Computed values

platinum selenide (PtSe) (space group R-3m), (0001) surface, sites: 1 | RPA, on RPBE's structures | adsorption energy of O in the RPA 2.05 eV
Chevrel Mo3Se4, (10-11) surface, sites: 1 | RPA, on RPBE's structures (remark: relaxed again to a volume 10% larger than its try's) | adsorption energy of O in the RPA 0.57 eV | adsorption energy of OH in the RPA 0.15 eV | adsorption energy of O less that of OH in the RPA 0.42 eV